crystal, symmetry, functional, remark, formation energy [eV per atom]
Co1 Fe3 Ni1 Pd1, P4mm, PET-OMat-S (machine-learned potential), -, 0.0
TaTi2SiC4, P3m1, LDA, doubtful: it includes the strain energy of another functional's geometry, -0.1
PdAuCu3In, P3m1, RPA@r2SCAN, -, -0.2
NbB, Pnma, HSE, -, -0.9
Ca1 Hg1 Sr4, P4/mmm, PET-OMAD-S (machine-learned potential), -, -0.2
Cu4Rh, I4/m, vdW-DF-cx, doubtful: it includes the strain energy of another functional's geometry, 0.1
Ga2 Lu6 N1, Fm-3m, r²SCAN, -, -0.7
Co3 Cu3 Pt1, R3m, r²SCAN, doubtful: it includes the strain energy of another functional's geometry, 0.1